low-density amorphous InGaZnO<sub>4</sub> (5.53 g/cm³), O atom (bonded to 2 In and 1 Ga; 2.59 Å from the defect) at an O vacancy (charge +2; the missing O was bonded to 1 In and 2 Ga; nearest metals In at 2.1 Å, Ga at 2.6 Å, Ga at 2.6 Å, In at 3.3 Å and Zn at 3.4 Å) by r²SCAN (remark: not checked against measurements; a learned potential made the glass; without the cell's charged background, about 0.2 eV higher per unit of positive charge; with the core hole its sign may differ) → O 1s binding energy shift in the initial-state approximation, relative to the O mean in the pristine film -0.25 eV, initial-state O 1s core-level binding energy shift relative to the same atom in the defect-free structure -0.01 eV